DFT results

| crystal | symmetry | case | functional | result |
|---|---|---|---|---|
| BaGeO | R-3m | on the lattice of BaGeF | HSE12s | density of states within about 0.2 eV of the Fermi level 0.162 states/eV per atom |
| VTiS3Se | P3m1 | - | LDA | density of states within about 0.2 eV of the Fermi level 0.575 states/eV per atom; largest spin moment on one atom 0.000 μB |
| Ti3Ir2CoAl3 | P-62m | - | r²SCAN+SOC | density of states within about 0.2 eV of the Fermi level 0.393 states/eV per atom; largest spin moment on one atom 0.688 μB; largest orbital moment on one atom, in size 0.015 μB |
| Zr2S3Te | P3m1 | +0.5% biaxial strain in the (0001) plane | rVV10 | density of states within about 0.2 eV of the Fermi level 0.265 states/eV per atom; energy relative to the unstrained cell 0.387 meV/atom; mean in-plane stress, positive in tension 0.563 GPa |
| Ba2SrRuSe6 | R-3 | - | HISS | density of states within about 0.2 eV of the Fermi level 0.400 states/eV per atom; spin polarisation near the Fermi level -91.37 %; largest spin moment on one atom 2.052 μB |
| BaPtP2 | P2/m | - | BEEF-vdW | density of states within about 0.2 eV of the Fermi level 0.101 states/eV per atom |
| CuSnTe2 | R-3m | - | WC | density of states within about 0.2 eV of the Fermi level 0.387 states/eV per atom; mean Fermi velocity 7.724 10⁵ m/s |
| MgBeSbH | P3m1 | - | HSE12 | density of states within about 0.2 eV of the Fermi level 0.086 states/eV per atom |
| 1T-titanium ditelluride | P-3m1 | - | rVV10 | density of states within about 0.2 eV of the Fermi level 0.521 states/eV per atom; mean Fermi velocity 3.703 10⁵ m/s |
| Sr2Li2CoO2S2 | I4/mmm | -0.75% uniaxial strain along [001] | LDA | density of states within about 0.2 eV of the Fermi level 0.400 states/eV per atom; spin polarisation near the Fermi level -72.10 %; largest spin moment on one atom 1.587 μB |
| LuMo5 | P4/mmm | -1% uniaxial strain along [100] | HSE | density of states within about 0.2 eV of the Fermi level 0.621 states/eV per atom; energy relative to the unstrained cell 1.703 meV/atom; uniaxial stress, positive in tension -3.217 GPa |
| Pd3S2 | R32 | - | r²SCAN | density of states within about 0.2 eV of the Fermi level 0.355 states/eV per atom |
| fluorite-type LuH2 | Fm-3m | +1.5% shear strain between [001] and [110] | HSE | density of states within about 0.2 eV of the Fermi level 0.160 states/eV per atom; mean Fermi velocity 8.739 10⁵ m/s; energy relative to the unstrained cell 0.610 meV/atom; shear stress 1.241 GPa |
| TaAlRu3 | Cmcm | - | OFR2 | density of states within about 0.2 eV of the Fermi level 0.603 states/eV per atom |
| Al2BiSbTe4 | P2/m | - | BEEF-vdW | density of states within about 0.2 eV of the Fermi level 0.415 states/eV per atom |
| VMo2S5Se | P3m1 | - | r²SCAN+D3(BJ) | density of states within about 0.2 eV of the Fermi level 0.133 states/eV per atom; spin polarisation near the Fermi level -62.37 %; largest spin moment on one atom 0.944 μB |